Computed values

Crystal  Space group  Theory  Remark  Result  observed
ferrite (iron)  -  DFT (PBE)  doubtful  longitudinal speed of sound in a polycrystal 6.091 km/s; transverse speed of sound in a polycrystal 3.222 km/s; elastic Debye temperature 477.6 K  longitudinal speed of sound = 5.9 km/s (isotropic material), transverse speed of sound = 3200 m/s, Debye temperature = 467 K (α, bcc)
orthorhombic zirconium germanate  Pmn2_1  rigid-ion Morse (force field)  -  bulk modulus 270 GPa  ZrGeO4 (I41/a): bulk modulus = 238 GPa